Calculated properties

CdHgTiSe4 (#82) was studied in TM, where its theoretical minimum vertical band gap equals 1.463 eV.